Calculated properties

According to r2SCAN meta-GGA, IrO$_6$RuSr (P312, trigonal) has an ω$_{max}$ of 658 cm^-1, a mean vibrational frequency of 355 cm^-1, a Debye temperature from the mean lattice vibrational frequency of 680 K, a largest phonon band gap of 93 cm^-1, a zero-point energy of 65.9 meV per atom and a mass-specific isochoric heat capacity at 298 K of 0.359 J/g·K. According to r²SCAN+SOC, p-type conduction in ordered Ba$_2$SiTe$_{2.5}$Se$_{1.5}$ (P1, triclinic) has a peak thermoelectric power factor per relaxation time at 300 K of 4.2 ×10¹⁰ W/(m K² s), a peak thermoelectric power factor per relaxation time at 600 K of 11 ×10¹⁰ W/(m K² s) and a peak thermoelectric power factor per relaxation time at 900 K of 15 ×10¹⁰ W/(m K² s). At the r2SCAN meta-GGA level, O$_4$SrTm$_2$ (Pnma, orthorhombic) (remark: without LO-TO splitting) shows a highest optical phonon frequency at Γ of 626 cm^-1. According to r2SCAN meta-GGA, BaCu2F7 (C2/c) (remark: may be too low, without LO-TO splitting) has an ω$_{max}$ of 558 cm^-1. According to HSE06+SOC, Zn2SiTe4 (I-42m) has a conductivity-to-relaxation-time ratio (undoped, a direction, 900 K) of 0.00017 ×10¹⁸ per Ω m s and an intrinsic σ/τ along c at 900 K of 0.00016 ×10¹⁸ per Ω m s. At the r²SCAN and r²SCAN+rVV10 level, Ag2MgSiTe4 (#121) shows an ordinary index of refraction n$_o$ (E ⊥ c) of 2.772 and a refractive index n$_c$ (E ∥ c) of 2.932. According to HSE06+SOC, CB electrons in ordered Mg$_{0.5}$Cd$_{0.5}$Te$_{0.25}$Se$_{0.75}$ (C2, monoclinic) has a thermopower S with 1e+18 carriers/cm³ at 600 K of -359 μV K⁻¹, a thermopower S with 1e+19 carriers/cm³ at 600 K of -175 μV K⁻¹ and a thermopower S with 1e+20 carriers/cm³ at 600 K of -54 μV K⁻¹. At the r²SCAN+SOC level, CB electrons in CaPPt (Pmc2$_1$, orthorhombic) (remark: The undoped crystal's own electrons and holes change the coefficient by 10 μV/K or more up to 10²⁰ per cm³ at 300 K, up to 10²⁰ at 600 K and up to 10²¹ at 900 K, and the second set's often at heavier doping and lower temperature too. Those values hang on the overlap, and on giving electrons and holes the same relaxation time. r2SCAN can close a real gap. HSE06 gives these bands no gap) shows a thermopower S with 1e+18 carriers/cm³ at 300 K of -23 μV K⁻¹, a thermopower S with 1e+19 carriers/cm³ at 300 K of -25 μV K⁻¹, a thermopower S with 1e+20 carriers/cm³ at 300 K of -35 μV K⁻¹ and a thermopower S with 1e+21 carriers/cm³ at 300 K of -49 μV K⁻¹.